Task: estimate the an optimally tuned hybrid (PBE-based) result for ZnBeSe2 (I-42d).
Answer: tuned SR EXX fraction 35.5 % and spread of the Wannier function used for tuning 2.68 Å²

Task: estimate the an optimally tuned hybrid (PBE-based) result for Ag3Cu3P2S8 (P1, #1).
Answer: tuned SR EXX fraction 27.5 % and spread of the Wannier function used for tuning 3.50 Å²

Q: What does an optimally tuned hybrid (PBE-based) give for Ca2Zn(PO4)2 (C2/m)?
A: The tuned SR EXX fraction is 35.6 % and the spread of the Wannier function used for tuning is 0.90 Å².

Q: What does an optimally tuned hybrid (PBE-based) give for thortveitite-type dicalcium diarsenate (C2/m, #12)?
A: The tuned SR EXX fraction is 31.7 % and the spread of the Wannier function used for tuning is 1.57 Å².

Q: What does an optimally tuned hybrid (PBE-based) give for MgAl2GeN4 (Pmn21)?
A: The tuned SR EXX fraction is 27.0 % and the spread of the Wannier function used for tuning is 1.54 Å².

Q: What does an optimally tuned hybrid (PBE-based) give for CuAlSeS (Cc, #9)?
A: The tuned SR EXX fraction is 26.5 % and the spread of the Wannier function used for tuning is 3.41 Å².

Q: What does an optimally tuned hybrid (PBE-based) give for Mg2Te3O8 (C2/c, #15)?
A: The tuned SR EXX fraction is 25.6 % and the spread of the Wannier function used for tuning is 1.15 Å².

Q: What does an optimally tuned hybrid (PBE-based) give for caesium hexafluoroantimonate (CsSbF6) (R-3, #148)?
A: The tuned SR EXX fraction is 42.0 % and the spread of the Wannier function used for tuning is 0.56 Å².